{"formula": "C40H24S2", "sg": "P-1", "xc": "r2SCAN+rVV10 shifted to the HSE06 gap", "direct absorption at 589 nm [per μm]": 13}
{"formula": "KRuIrO6", "sg": "P312, #149", "xc": "r2SCAN meta-GGA", "field gradient Vzz (Ir) [×10²¹ V/m²]": 15.5, "field gradient's asymmetry (Ir)": 0.00, "quadrupole coupling size (Ir) [MHz]": 305, "highest NQR line (Ir) [MHz]": 153}
{"formula": "Y4AuGe8", "sg": "Pmm2, #25", "xc": "r2SCAN meta-GGA", "field gradient Vzz (Au) [×10²¹ V/m²]": -3.91, "field gradient's asymmetry (Au)": 0.68, "quadrupole coupling size (Au) [MHz]": 51.7, "highest NQR line (Au) [MHz]": 27.8}
{"formula": "CdGeN2", "sg": "Pna21, #33", "case": "germanium-on-cadmium antisite defect (GeCd), reservoirs: phases into which the host would decompose", "xc": "r2SCAN with HSE06 band edges", "remark": "further charges may be stable", "formation energy with Fermi level in mid gap [eV]": -0.32}
{"formula": "Y3PtCu3", "sg": "Imm2", "xc": "r2SCAN meta-GGA", "field gradient Vzz (Pt) [×10²¹ V/m²]": 23.0, "field gradient's asymmetry (Pt)": 0.42}
{"formula": "Sr5Ge2Bi", "sg": "I4/mcm, #140", "xc": "r2SCAN meta-GGA", "calculated band gap [eV]": 0.31}
{"formula": "Pt2InBi", "sg": "P-6m2, #187", "xc": "r2SCAN meta-GGA", "field gradient Vzz (Pt) [×10²¹ V/m²]": -22.7, "field gradient's asymmetry (Pt)": 0.00}
{"formula": "double perovskite Ba2MgWO6", "sg": "Fm-3m, #225", "case": "cobalt on the magnesium site (CoMg), at the allowed chemical potentials that minimize its formation energy", "xc": "r2SCAN with HSE06 band edges", "remark": "further charges may be stable", "formation energy with Fermi level at valence band top (charge 0) [eV]": 0.01}
{"formula": "CrNi14Ir", "sg": "Amm2, #38", "xc": "r2SCAN meta-GGA", "quadrupole coupling size (Ir) [MHz]": 213, "highest NQR line (Ir) [MHz]": 107}
{"formula": "SrIr4Ga2Ge4", "sg": "I-42m, #121", "xc": "r2SCAN meta-GGA", "quadrupole coupling size (Ir) [MHz]": 294, "highest NQR line (Ir) [MHz]": 148}
{"formula": "Mn3Ni4Ga", "sg": "I4/mmm", "xc": "r2SCAN+SOC", "magnetic anisotropy constant [MJ/m³]": -0.32, "magnetic anisotropy energy [meV per magnetic atom]": -0.028}
{"formula": "KNa(O2)2", "sg": "P2/c", "xc": "r2SCAN meta-GGA", "electrons per atom (filled shells, K 3p)": 6.0, "band centre from the valence band top (filled shells, K 3p) [eV]": -12.97, "electrons per atom (filled shells, O 2p)": 4.2, "band centre from the valence band top (filled shells, O 2p) [eV]": -4.38}